Calculated properties

Within GGA-PBEsol, RaSnO3 in No. 221 (remark: doubtful: two programs disagree under PBEsol) is found to have a hole effective mass (harmonic mean over directions) of 1.034 m0.

Within GGA-PBEsol, TiSiC2 in No. 186 is found to have a hole effective mass (harmonic mean over directions) of 0.699 m0, a Hill-averaged shear modulus G_H of 76.22 GPa, a polycrystalline Young's modulus (Hill) of 201.2 GPa, a C11 of 343.9 GPa and a C12 of 125.1 GPa.

LaAlTa2O8 in No. 65 was studied in GGA-PBEsol, where its hole effective mass (harmonic mean over directions) equals 2.777 m0.

CsLaLuF7 in No. 38 was studied in r²SCAN (remark: doubtful), where its hole effective mass (harmonic mean over directions) equals 7.847 m0.

Bi2ScAlO6 in No. 146 was studied in LDA (remark: doubtful), where its hole effective mass (harmonic mean over directions) equals 1.990 m0.

Within AM05, PbZn3Se2Te2 in Pm (remark: doubtful) is found to have a hole effective mass (harmonic mean over directions) of 0.479 m0.

BiSbO3 in No. 33 was studied in r²SCAN, where its hole effective mass (harmonic mean over directions) equals 1.249 m0, its max. Γ phonon freq. (computed cell) equals 667.6 cm^-1 and its ΔE_mix vs. Pccn Bi2O3 and Pccn Sb2O3 equals -14.88 meV atom⁻¹.

Within GGA-PBEsol, LiLaPtSn in No. 216 is found to have a hole effective mass (harmonic mean over directions) of 0.262 m0, a Hill-averaged shear modulus G_H of 40.93 GPa, a polycrystalline Young's modulus (Hill) of 107.0 GPa, a C11 of 144.8 GPa and a C12 of 65.84 GPa.

Within GGA-PBEsol, Li2Sc2Se3Te in No. 5 (remark: doubtful) is found to have a hole effective mass (harmonic mean over directions) of 2.565 m0.

Li2SrTiO4 in I-42m was studied in LDA+U, where its hole effective mass (harmonic mean over directions) equals 2.342 m0, its Hill-averaged shear modulus G_H equals 44.82 GPa, its polycrystalline Young's modulus (Hill) equals 116.7 GPa, its C11 equals 209.1 GPa and its C12 equals 61.25 GPa.

Within GAM, KIrSe2 in No. 166 is found to have a hole effective mass (harmonic mean over directions) of 0.995 m0.

Within HSE, Cu2CdGeS2Te2 in No. 42 is found to have a hole effective mass (harmonic mean over directions) of 0.297 m0.